{"compound": "Sr4Ru2CoNiSi4", "space_group": "I-42m", "method": "r²SCAN-L", "formation energy [eV/atom]": -0.52}
{"compound": "Hf2ZrS3Se3", "space_group": "Cm", "method": "MACE-MPA-0 (machine-learned potential)", "remark": "doubtful: it includes the strain energy of another functional's geometry", "formation energy [eV/atom]": -1.45}
{"compound": "Mg2Cd4S5Te", "space_group": "Cm", "method": "hybrid DFT (HSE06)", "formation energy [eV/atom]": -0.92}
{"compound": "ordered Ba0.5Ca1.5ZnNSb", "space_group": "Pm", "method": "DFT (r2SCAN)", "formation energy [eV/atom]": -0.92}
{"compound": "KAg3ZrSe3S", "space_group": "R3m", "method": "DFT (r2SCAN)", "formation energy [eV/atom]": -0.88}
{"compound": "Mn3Fe8Si5", "space_group": "Pm-3m", "method": "MACE-MPA-0 (machine-learned potential)", "formation energy [eV/atom]": -0.37}
{"compound": "Co-Pt-Cu compound Co4Pt2Cu", "space_group": "R-3m", "method": "optB88-vdW", "remark": "doubtful: it includes the strain energy of another functional's geometry", "formation energy [eV/atom]": 0.09}
{"compound": "PbGe2Br6", "space_group": "C2/m", "method": "mBEEF", "remark": "doubtful: it includes the strain energy of another functional's geometry", "formation energy [eV/atom]": -0.75}
{"compound": "MgZn4Se4Te", "space_group": "Imm2", "method": "DFT (LDA)", "remark": "doubtful: it includes the strain energy of another functional's geometry", "formation energy [eV/atom]": -0.63}
{"compound": "BaSbAsP", "space_group": "C2", "method": "DFT-PBEsol", "formation energy [eV/atom]": -0.61}
{"compound": "hexagonal perovskite Ba5Nb4O15", "method": "DFT-PBEsol", "formation energy [eV/atom]": -3.02}
{"compound": "Ru3Ni", "space_group": "P-6m2", "method": "optB86b-vdW", "remark": "doubtful: it includes the strain energy of another functional's geometry", "formation energy [eV/atom]": 0.07}
{"compound": "Ga5Al2N5P2", "space_group": "Cm", "method": "DFT-PBEsol", "formation energy [eV/atom]": -0.57}
{"compound": "RuCuAl3", "space_group": "I4mm", "method": "PET-OMat-S (machine-learned potential)", "formation energy [eV/atom]": -0.43}
{"compound": "cobalt iridium germanide (Co7IrGe8)", "space_group": "R3", "method": "hybrid DFT (HSE06)", "remark": "doubtful: it includes the strain energy of another functional's geometry", "formation energy [eV/atom]": 0.02}
{"compound": "NbTeSe", "space_group": "Cm", "method": "DFT (LDA)", "formation energy [eV/atom]": -0.67}
{"compound": "TiGeTe4", "space_group": "Cmc2_1", "method": "HSE06+D3(BJ)", "remark": "doubtful: it includes the strain energy of another functional's geometry", "formation energy [eV/atom]": -0.44}
{"compound": "Ag-In-Bi compound AgIn4Bi", "space_group": "Pm", "method": "DFT-PBEsol", "formation energy [eV/atom]": 0.03}
{"compound": "orthorhombic AIS", "method": "WC", "remark": "doubtful: it includes the strain energy of another functional's geometry", "formation energy [eV/atom]": -0.44}
{"compound": "ordered Mg0.5Cd0.5CuO2", "space_group": "Cmmm", "method": "SOGGA", "remark": "doubtful: the cell's symmetry or starting geometry may have kept it from a lower structure", "formation energy [eV/atom]": -1.12}
{"compound": "ordered Sn0.5Ge0.5", "space_group": "C2/m", "method": "DFT (r2SCAN)", "formation energy [eV/atom]": 0.25}
{"compound": "LiTa3O8", "space_group": "P21/c", "method": "vdW-DF-cx", "formation energy [eV/atom]": -3.08}
{"compound": "magnesium ruthenium phosphide (Mg2Ru2P)", "space_group": "P4/mbm", "method": "PET-OMAD-S (machine-learned potential)", "formation energy [eV/atom]": -0.41}
{"compound": "magnesium tantalum niobium oxide (Mg4TaNbO9)", "space_group": "P3c1", "method": "DFT (r2SCAN)", "formation energy [eV/atom]": -3.10}